Calculated properties

We ran HSE06 on the (Be_{Si} + Sc_{Si}) complex in 4H-SiC (4H polytype, charge -2, spin 1/2, on the hexagonal site of Si and the quasi-cubic site of Si, about Cs symmetry, nucleus: Si with 4 C at 1.86 to 1.89 Å, 4.5 Å from the atom with the most spin, mean of 2 alike) (remark: the isotropic part lacks core polarization) and found that its isotropic ²⁹Si hyperfine coupling a is -8.33 MHz and its axial ²⁹Si hyperfine coupling b (A∥ = a + 2b) is -1.75 MHz. When the (Se_{Si} + Se_{Si}) complex in c-Si (charge +1, spin 1/2, about D3d symmetry, nucleus: Si with 4 Si at 2.35 to 2.36 Å, 4.45 Å from the atom with the most spin, mean of 6 alike) is calculated with DD-PBE0 on HSE06 geometries (remark: probably depends on the cell's size; sensitive to the k-mesh; rough, as it's sensitive to the k-mesh; the isotropic part lacks core polarization), the isotropic ²⁹Si hyperfine coupling a is -9.22 MHz and the axial ²⁹Si hyperfine coupling b (A∥ = a + 2b) is 0.04 MHz.